Computed values

1. clean Ru(0001), H2O adsorbed on a full inhibitor layer of butanal (bound by butanal → C4H7O* + ½ H2; 3.8 per nm²), 1.57 nm² surface unit cell: r²SCAN+rVV10 (remark: includes a rearrangement of the surface) shortest distance from the molecule's O to the surface's Ru 2.22 Å, shortest distance from the molecule's H to the surface's O 1.65 Å, maximum O-H bond strain in the molecule on adsorption 3 %, net molecular charge in the adsorbed state (Bader partitioning) 0.05 e